Simulation summary

At the r²SCAN shifted to the HSE06 gap level, Ba2NdBiO6 in No. 12 (remark: 4f levels left out) shows an onset of direct absorption at 1 per μm of 4.09 eV, a theoretical onset above band gap of 0.57 eV, an onset of direct absorption at 10 per μm of 4.39 eV, a direct absorption at 589 nm of 0.00 per μm and an efficiency of an ideal solar cell 0.5 μm thick by direct absorption of 0.1 %. According to r²SCAN+U shifted to the HSE06 gap, Ba2MgFe2B2P4O18 in No. 1 has an onset of direct absorption at 1 per μm of 5.62 eV, a theoretical onset above band gap of 1.98 eV, an onset of direct absorption at 10 per μm of 6.48 eV, a direct absorption at 589 nm of 0.00 per μm and an efficiency of an ideal solar cell 0.5 μm thick by direct absorption of 0.0 %. According to r²SCAN+rVV10 shifted to the HSE06 gap, C24H34N2O12 in No. 2 has an onset of direct absorption at 1 per μm of 3.21 eV, a theoretical onset above band gap of 0.15 eV, an onset of direct absorption at 10 per μm of 4.87 eV, a direct absorption at 589 nm of 0.00 per μm and an efficiency of an ideal solar cell 0.5 μm thick by direct absorption of 1.4 %. According to r²SCAN shifted to the HSE06 gap, CuSeF6 in No. 2 has an onset of direct absorption at 1 per μm of 3.23 eV, a theoretical onset above band gap of 0.36 eV, an onset of direct absorption at 10 per μm of 3.29 eV, a direct absorption at 589 nm of 0.00 per μm and an efficiency of an ideal solar cell 0.5 μm thick by direct absorption of 2.3 %.